1. Au4Bi3Sn2 (001) [C2/m, monoclinic], 8.1 Å thick: DFT-PBEsol surface energy 0.4 J/m2
2. LiC2HO2 (010) [P-1, triclinic], 9.4 Å thick: optB88-vdW surface energy 0.5 J/m2
3. Mn2O8Sn3 (110) [C2/m, monoclinic], 10.5 Å thick: MACE-MPA-0 (machine-learned potential) surface energy 1.0 J/m2
4. CaFeSn3 (100) [I4mm, tetragonal], 9.4 Å thick: SCAN+rVV10 (remark: doubtful: it includes the strain energy of another functional's geometry) surface energy 0.8 J/m2